DFT results

* Sc2GaC (P63/mmc, No. 194): r²SCAN permittivity at 633 nm (ε1) -1.4, permittivity at 633 nm (ε2) 13
* Ca5Ga2Al3Sn (P-6m2, No. 187): r²SCAN permittivity at 633 nm (ε1) -0.45, permittivity at 633 nm (ε2) 20
* ZrPdPtZn (F-43m, No. 216): r²SCAN permittivity at 633 nm (ε1) -2.2, permittivity at 633 nm (ε2) 8.7
* CoNi2InC (P4/mmm, No. 123): r²SCAN permittivity at 633 nm (ε1) 2.6, permittivity at 633 nm (ε2) 14